Calculated properties

Calculations on tetragonal NpNi₂Si₂ (space group I4/mmm, no. 139) with r²SCAN (remark: not the ground state) yield a net magnetic moment μ of 0.8 Bohr magnetons per atom.
Calculations on hexagonal Co₅Al (space group P-62m, no. 189) (under biaxial strain of +1% in the (0001) plane) with MS-PBEl yield a net magnetic moment μ of 1.3 Bohr magnetons per atom.
With PBEsol, we obtain for trigonal RbLiIrF₆ (space group P312, no. 149) a net magnetic moment μ of 0.1 Bohr magnetons per atom.
Calculations on monoclinic Cd₃Y₄Fe₂ (space group P2/m, no. 10) (ferromagnetic order) with AM05 yield a net magnetic moment μ of 0.3 Bohr magnetons per atom.